2H-aluminum nitride, substitutional Li impurity at the Al site complexed with a substitutional Ti impurity at the Al site, charge +1, spin 1, about C1 symmetry, nucleus: Al with 4 N at 1.86 to 1.89 Å, 1.89 Å from the atom with the most spin | r²SCAN on HSE06 geometries (remark: the ground state is unsure; the isotropic part lacks core polarization) | ²⁷Al isotropic hyperfine coupling constant -13.3 MHz | b(²⁷Al) = (A<sub>∥</sub> − A<sub>iso</sub>)/2 0.36 MHz
amorphous Si<sub>2</sub>N<sub>2</sub>O with one added Ti atom, charge q = +3, E<sub>F</sub> − E<sub>VBM</sub> = E<sub>g</sub>/2, mean of the per-cell minimum-energy sites | r²SCAN+rVV10 on r²SCAN geometries (remark: not checked against measurements; a learned potential made the glass; the guest binds to a flaw of the glass in some cells) | dissolution energy relative to bulk Ti 2.52 eV | solution energy relative to a free Ti atom -2.36 eV
gaseous W(PH3), name: (phosphine)tungsten | B2GP-PLYP-D3(BJ)//ωB97X-D3(BJ) (remark: not checked against measurements; a ground state's spin is unsure; the neutral has a lower form; this method's vertical and adiabatic electronic energies are in an impossible order, so at least one is poor) | adiabatic electron affinity (rearranged anion) 2.09 eV
amorphous gallium-zinc oxide (5:1 Ga:Zn), Ga atom (neighbours O at 1.83, 1.87 and 1.89 Å; H at 1.56 Å; nearest metal Ga at 3.01 Å; 1.56 Å from the defect) at an O vacancy with one H 3.9 Å away (charge +1; as H on metal; the missing O was bonded to 3 Ga; the metals nearest to the vacant site are Ga at 1.8 Å, Ga at 2.1 Å, Ga at 2.4 Å, Ga at 2.9 Å and Ga at 3.2 Å) | r2SCAN meta-GGA (remark: such values missed their lab check; a learned potential made the glass; the sign means little, as η is near 1) | C_Q (e²qQ/h) of ⁷¹Ga -22.7 MHz | quadrupolar asymmetry parameter η<sub>Q</sub> 0.94
intermediate formed when HfH(CH<sub>3</sub>O)<sub>3</sub> undergoes gas-phase ligand exchange with BH<sub>3</sub> to yield HfH<sub>2</sub>(CH<sub>3</sub>O)<sub>2</sub> and BH<sub>2</sub>OCH<sub>3</sub>, spin singlet, original and newly formed bonds coexisting | ωB97X-D3(BJ) | hafnium–oxygen distance for the bond that the reaction cleaves 2.08 Å | Mayer bond order (MBO) of the Hf–O bond cleaved during the reaction 0.56 | boron–hydrogen distance for the bond that the reaction cleaves 1.27 Å | Mayer bond order (MBO) of the B–H bond cleaved during the reaction 0.68 | Hf–H distance (bond formed in the reaction) 2.12 Å | Hf-H Mayer bond order (bond formed by the reaction) 0.28
bare a-Al<sub>2</sub>O<sub>3</sub>, surface Al atom (bonded to 4 O, and to N of the adsorbate; 1.2 Å below the adsorbate-free surface's top heavy atom) beside intact adsorbed pyridine, areal coverage of 0.90 per square nanometer | r²SCAN on r²SCAN+rVV10 geometries (remark: one small patch, and a learned potential made the glass; a bond of the surface opens) | Al Bader charge (ground state) 2.48 e | q<sub>Bader</sub>(Al) with the core hole (hole charge included) 2.93 e
gaseous SeF5, name: selenium pentafluoride | binary-encounter-Bethe (BEB) theory on G0W0 levels//ωB97X-D3(BJ) (remark: not checked against measurements) | total electron impact ionisation cross-section at 200 eV 8.16 Å² | total electron impact ionisation cross-section at 500 eV 5.44 Å² | total electron impact ionisation cross-section at 1000 eV 3.47 Å²
clean β-Ga<sub>2</sub>O<sub>3</sub>(010) surface, reaction GaCl3(CH3CN)2* + 3 H* (on O) → Ga vacancy holding 3 H + GaCl3(CH3CN)2(g) at a top Ga atom (originally bonded to 3 O), cell area 1.37 nm² | r²SCAN+rVV10 (remark: not checked against measurements; a state may be metastable; the surface is metastable, as it has a lower form) | E<sub>des</sub> of the etch product 3.52 eV
amorphous SiO2 with 4.1 OH per nm², band of the umbrella of CH3 bonded to O (2 modes per cell) at the reacting site after the step O-H* + O-Hf(OMe)3* → (O)2Hf(OMe)2* + MeOH (earlier: Hf(OMe)4 monomer binds at O-H and loses OMe as MeOH), 1.5 nm² cell | r²SCAN+rVV10 (remark: such values missed their lab check in r2SCAN+rVV10; one small patch, and a learned potential made the glass; the product may have lower forms) | lowest harmonic frequency in the band 1468 cm⁻¹ | highest harmonic frequency in the band 1474 cm⁻¹
surface reaction CoH(PF<sub>3</sub>)<sub>4</sub>(ads) → Co(PF<sub>3</sub>)<sub>4</sub>(ads) + H(ads) on CoSi(100) (Co/Si termination, Co precoverage 20.5 nm⁻²), A = 1.56 nm² | optB88-vdW//rev-vdW-DF2 (remark: the same calculation in rev-vdW-DF2 missed its lab check on clean surfaces' barriers) | apparent activation energy relative to the gas-phase reactant -0.78 eV
(111) surface of CaF<sub>2</sub>, reaction Ca(C2H5)* + F* → Ca vacancy + CaF(C2H5)(g) at a top Ca atom (originally bonded to 7 F), cell area 1.52 nm² | RPBE//r²SCAN+rVV10 (remark: not checked against measurements) | E<sub>des</sub> of the etch product 4.07 eV
zinc-blende SiC (3C, F-43m) with 3.12% O substitution on the C sublattice (1.5×10²¹ dopants/cm³), periodic impurity array (q = 0), undoped r2SCAN latt. params., site sym. 3m, w/o SOC | LAK on r²SCAN geometries (remark: not checked against measurements; another form is close in energy, and other methods may prefer it) | shift of the lowest split CBM level upon doping -0.679 eV | unfolding weight of the lowest-energy CBM sublevel 29 % | E(2nd-lowest split CBM level, doped) − E<sub>CBM</sub>(undoped) 0.047 eV | spectral weight of the first excited sublevel of the split conduction band minimum (CBM) 66 %
monoclinic hafnium oxide, substitutional Ti impurity at the Hf site complexed with a native O interstitial, charge -1, spin 1/2, about C1 symmetry, nucleus: Hf with 8 O at 2.05 to 2.33 Å, 2.12 Å from the atom with the most spin | PBEsol on HSE06 geometries (remark: this charge is never the stable one; the isotropic part lacks core polarization) | isotropic hyperfine coupling constant of ¹⁷⁷Hf -20.4 MHz | dipolar ¹⁷⁷Hf hyperfine coupling constant T (A∥ = a<sub>iso</sub> + 2T) -0.50 MHz
otherwise uncovered silicon (001) surface with 2×1 periodicity, reaction SiHCl* → Si* + HCl(g) (elimination from an adsorbed fragment; the group's Cl leaves with one of its own H atoms) bridging the two atoms of one dimer (Si and Si), surface supercell of 2.36 nm² | HSE06-D3(BJ)//r²SCAN+rVV10 (remark: not checked against measurements; a structure isn't fully relaxed; the path was followed in a higher electronic state; the products lie above the transition state; the saddle covers only part of the step) | barrier height 0.82 eV
cubic gallium antimonide, substitutional Zn impurity at the Ga site complexed with a Sb monovacancy, lowest formation energy configuration for each q | HSE06 hybrid DFT (remark: not checked against measurements) | minimum principal component of the elastic dipole tensor for q = 0 (positive = expansive) -12.1 eV | intermediate eigenvalue of the elastic dipole tensor in charge state 0 (positive for lattice expansion) -2.2 eV | largest eigenvalue of the defect force-dipole tensor at charge 0 (positive when the defect expands the lattice) -0.5 eV
zirconium nitride (ZrN) (Fm-3m), under (110)[1-10] shear, all other stress components relaxed | r2SCAN meta-GGA (remark: past the first instability in r2SCAN) | stiffness of the softest long-wavelength acoustic mode at a shear strain of 14% 56.6 GPa | stiffness of the softest long-wavelength acoustic mode at a shear strain of 17.5% 11.1 GPa
short-circuited TiN(111)/ZrO<sub>2</sub>(001)/TiN(111) capacitor with a polar Pca2_1 film and Ti-terminated electrodes, 8 cation planes thick, rock-salt TiN strained to fit the film, abrupt single-domain model, polarization counted from cubic fluorite, with 1/2 F added for each outermost cation at its top interface, polarized away from the top interface | PBEsol on r²SCAN+rVV10 geometries (remark: the same calculation in HSE06 missed its lab check; a band edge is near the Fermi level in r2SCAN+rVV10, so carriers may spill into the film; electrons in the film probably pin an interface's barrier) | Schottky barrier for electrons Φ<sub>Bn</sub> (P away from the contact) 0.63 eV | electron SBH at the interface on the head side of the polarization vector 0.26 eV | E<sub>F</sub> − E<sub>V</sub> at the interface that the polarisation points away from 3.24 eV | hole SBH at the interface on the head side of the polarization vector 3.61 eV
uncovered, distorted (100) face of TaN in its cubic phase, C atom (bonded to 3 H and N; one of 2 alike) of intact adsorbed HNMe2, areal coverage of 0.65 per square nanometer | RPBE ΔSCF on r²SCAN+rVV10 geometries (remark: not checked against measurements; the thin slab distorts; the surface is metastable, as it has a lower form; the slab is probably too thin, so it may be 0.4 eV off) | core-level C 1s binding-energy shift (relative to C bonded to 3 H and N in gaseous HNMe2, after adding the adsorbate-free surface's work function) -1.29 eV
the gas-phase dissociative electron attachment e⁻ + LaCp2Br → LaCpBr⁻ + Cp | r²SCAN-D4//ωB97X-D3(BJ) (remark: not checked against measurements) | reaction threshold energy from thermochemistry at 0 K 3.31 eV
gaseous SnH2(py), name: dihydrido(pyridine)tin | binary-encounter-Bethe (BEB) theory on G0W0 levels//ωB97X-D3(BJ) (remark: not checked against measurements) | total electron impact ionisation cross-section at 8 eV 0.274 Å² | total electron impact ionisation cross-section at 10 eV 1.31 Å² | total electron impact ionisation cross-section at 12 eV 2.82 Å² | total electron impact ionisation cross-section at 15 eV 5.26 Å² | total electron impact ionisation cross-section at 20 eV 9.32 Å² | total electron impact ionisation cross-section at 30 eV 14.7 Å²
Ni<sub>2</sub>Al<sub>3</sub> (P-3m1), Cr diffusion via vacancies, substitutional on the Al site, paired with V_Al | RPBE on r²SCAN geometries (remark: not checked against measurements) | E<sub>b</sub>(solute–vacancy), with E<sub>b</sub> > 0 for attraction 0.05 eV
amorphous indium-gallium oxide (3:1 In:Ga), O atom (bonded to 3 In and 1 Ga; 3.32 Å from the defect) at interstitial H (charge -1; as H on metal; nearest metals Ga at 1.7 Å, In at 2.0 Å, Ga at 2.6 Å, In at 3.6 Å and Ga at 3.7 Å) | HSE06 on r²SCAN geometries (remark: such values missed their lab check; a learned potential made the glass; usually not the lowest form at this charge) | electric quadrupole coupling constant C_Q of the O-17 nucleus -2.88 MHz
near-interface Ga vacancy in a pseudomorphic Al<sub>0.5</sub>Ga<sub>0.5</sub>N/GaN(0001) heterostructure, d = 3.5 Å into Al<sub>0.5</sub>Ga<sub>0.5</sub>N from interface 2, (000-1) N-face of GaN abutting Al<sub>0.5</sub>Ga<sub>0.5</sub>N, NN: 4 N | HSE06 hybrid DFT (remark: one site in one model; a metastable level; the defect moves or rebonds away from this site; a broken-symmetry spin state; this method missed its lab check) | E<sub>t</sub> − E<sub>v</sub> (+2/+1), GaN 0.21 eV | distance below the GaN CBM of the Fermi level at which charge states +2 and +1 have equal formation energy 3.01 eV | E<sub>t</sub> − E<sub>v</sub> (+2/+1), Al<sub>0.5</sub>Ga<sub>0.5</sub>N 0.62 eV | distance below the Al<sub>0.5</sub>Ga<sub>0.5</sub>N CBM of the Fermi level at which charge states +2 and +1 have equal formation energy 3.53 eV
gaseous tetrahydrofuran (THF), C atom (bonded to 2 H, O and C; one of 2 alike), molecule in vacuo | all-electron r²SCAN ΔSCF on r²SCAN+rVV10 geometries | shift in C 1s core ionisation energy relative to carbon attached to 4 H in CH<sub>4</sub> gas 1.05 eV